TASK on r²SCAN+rVV10 geometries predicts that a wurtzite Al0.67Sc0.33N(0001) capacitor with short-circuited W(110) electrodes (8 cation planes thick, ordered alloy with zigzag chains of the rarer cation, bcc W strained to fit the film, abrupt single-domain model, with 1 N added for each outermost cation at its top interface, polarized away from the top interface) (remark: not checked against measurements; an electrode reconstructed) has a change in conduction band offset at the top electrode relative to the stoichiometric interface of 1.65 eV.
transition-state theory with Eckart tunneling on ωB97M-V//ωB97X-D3(BJ) gives the gas-phase reaction between HfI4 and GeH3 yielding HfI3 and GeH3I by abstraction (remark: not checked against measurements; part of the path wasn't followed, so the barrier may be higher; strong spin-orbit coupling is left out) a base-10 logarithm of the limiting high-pressure rate constant k∞ in cm³ molecule⁻¹ s⁻¹ at 100 °C of -19.3, a base-10 logarithm of the limiting high-pressure rate constant k∞ in cm³ molecule⁻¹ s⁻¹ at 200 °C of -18.1, a base-10 logarithm of the limiting high-pressure rate constant k∞ in cm³ molecule⁻¹ s⁻¹ at 300 °C of -17.3 and a base-10 logarithm of the limiting high-pressure rate constant k∞ in cm³ molecule⁻¹ s⁻¹ at 400 °C of -16.7.
HSE06 gives V_Al defect in the interface region of a-Al2O3 on a-InGaZnO4 (distance from interface 1 into the amorphous Al2O3: 1.8 Å) (remark: one site in one model; includes a wider rearrangement of the stack; this method missed its lab check) a Fermi level above the amorphous InGaZnO4 VBM at which charge states -1 and -3 have equal formation energy of 1.30 eV.
r²SCAN-D4//ωB97X-D3(BJ) predicts that the pre-reaction complex of the gas-phase protolysis Ti(CH3)Cl3 + HN(CH3)2 → Ti(N(CH3)2)(CH3)Cl2 + HCl (singlet spin state) (remark: not checked against measurements) has a ΔH_298 with respect to the isolated reactants of -66.9 kJ mol⁻¹.
HSE06 gives N on O's site next to P on Si's site in HfSiO4 in I41/amd (in its lowest form at each charge) (remark: not checked against measurements) a (0/2-) defect level above the top of the valence band of 6.21 eV, a pressure coefficient of the (0/-2) transition level relative to the valence band maximum of 28 meV/GPa and a pressure dependence of the (0/-2) level depth below EC, d(EC − ET)/dP of -3 meV/GPa.
PBEsol ΔSCF on r²SCAN+rVV10 geometries predicts that a surface W atom (bonded to 10 W, and to O of the adsorbate; 0.1 Å above the adsorbate-free surface's top heavy atom; one of 2 alike) beside intact adsorbed W(CO)6 on uncovered (110) face of tungsten (adsorbate coverage of 0.88 per nm²) (remark: its lab check passed, but had no case like this; partly dissociated, with a bond stretched by over 18%; at best metastable, as a reacted form is lower) has a binding energy of the W 4f7/2 photoemission line (zero at the Fermi level, calibrated using one measured line) of 31.39 eV and a W 4f7/2 binding energy shift relative to the substrate peak of 0.00 eV.
r2SCAN predicts that Ni on Hf's site in HfO2 in P42/nmc has a Bader charge of the Ni atom in charge state +6 of 1.64 e, a Bader charge of the Ni atom in charge state +5 of 1.63 e, a Bader charge of the Ni atom in charge state +4 of 1.63 e, a Bader charge of the Ni atom in charge state -1 of 1.56 e, a Bader charge of the Ni atom in charge state -2 of 1.33 e and a Bader charge of the Ni atom in charge state -3 of 0.73 e.
r²SCAN + harmonic transition-state theory gives an N dangling bond (backed by two Ga and one Al) near the interface of Si3N4 on the polar faces of Al0.25Ga0.75N (1.0 Å into the Al0.25Ga0.75N from interface 2, the N face, (000-1), of Al0.25Ga0.75N against Si3N4, total charge 0, reaction: N-H → bare N + H on a nearby anion) (remark: one path at one site in one model; the bonds that change differ from those named; only H's modes are counted; no tunnelling; not checked against measurements) a forward-rate isotope ratio, H over D, at T = 125 °C of 3.6, a forward-rate isotope ratio, H over D, at T = 400 °C of 2.3, a kinetic isotope effect on the reverse rate constant, kH/kD, at 125 °C of 4.1 and a kinetic isotope effect on the reverse rate constant, kH/kD, at 400 °C of 2.5.
r²SCAN + T-matrix and Boltzmann transport predicts that Al_i in α-gallium sesquioxide in R-3c (BTE-RTA, T = 300 K, q = +3, n_def = 1e20 cm⁻³, carrier-phonon scattering not included) (remark: this method missed its lab check on dopants that give free carriers; the defect's scattering is probably a little low) has a frequency below which phonons carry 50% of the heat of 2.2 THz and a phonon mean free path at 50% cumulative thermal conductivity of 67 nm.
r²SCAN + Kubo-Greenwood on PBEsol geometries gives randomly placed Sn atoms on Ru sites in Ru in P63/mmc (12.0 per 100 lattice sites, atoms at rest, averaged over directions) a residual resistivity ρ0 of 86.6 μΩ cm and a residual resistivity per unit defect concentration of 7.2 μΩ cm per % of sites.
r2SCAN predicts that cation–anion codoped Pca2₁ Hf0.5Zr0.5O2 (La on 6.25% of cation sites, Cl on 3.12% of anion sites) (fully relaxed Hf15Zr15La2O62Cl2 supercell, one special quasi-random structure) (remark: not checked against measurements) has a calculated bandgap (counting any defect levels) of 4.26 eV.
HSE06 predicts that oxygen vacancy in amorphous In–W–Zn–O (In:W:Zn = 3:1:2) (site average) (remark: a learned potential made the glass; not checked against measurements; the RPA puts such levels lower in energy; single trapped electrons weren't searched, and may be lower in hybrids; at some sites another trap is over 1 eV lower) has a trap depth of ε(+2/0) below the CBM, no hop between the two charge states of 0.45 eV.